Calculations on gaseous GaCl2(iPr-amd)⁻ (doublet, anion of: dichloro(N,N'-diisopropylacetamidinato)gallium) with ωB97X-D3(BJ) yield a length of the shortest bond between central Ga and ligand Cl of 2.287 Å, a maximum centre-to-ligand Ga–Cl distance of 2.356 Å, a length of the shortest bond between central Ga and ligand N of 2.010 Å, a maximum centre-to-ligand Ga–N distance of 2.383 Å, an angle Cl-Ga-Cl of 104 deg and a smallest Cl–Ga–N valence angle of 93 deg.